Compound  System  Method  Remark  (+6/+5) charge transition level above the VBM of amorphous InGaZnO4 [eV]  (+4/+3) charge transition level above the VBM of amorphous InGaZnO4 [eV]
N replacing O, with added H, close to the interface of the a-SiO2/a-InGaZnO4 heterostructure, model no. 2  in the amorphous InGaZnO4, 3.5 Å away from interface 2  HSE  one site in one model; a metastable level; the passivant doesn't stay bonded at the defect; includes a wider rearrangement of the stack; an unsure charge correction; its depth differs with its charge; this method missed its lab check  1.15  1.30